| Compound | Symmetry | System | Theory | Lattice thermal conductivity κL of an individual 100 nm crystallite along the a axis [W/m-K] | Phonon thermal conductivity in the b direction inside one 100 nm grain [W/m-K] | κL along c in a single 100 nm grain [W/m-K] |
|---|---|---|---|---|---|---|
| VAlAsO6 | P42nm | at 300 K | r²SCAN+U | 13 | 13 | 14 |
| MnMgCa2Se4 | P2/m | at 600 K | r2SCAN | 1.4 | 1.4 | 1.4 |
| β-LuBO3 | - | at 600 K | r2SCAN | 3.3 | 3.3 | 2.9 |
| BeSiSb2 | I-42d | at 600 K | r²SCAN+rVV10 | 13 | 13 | 12 |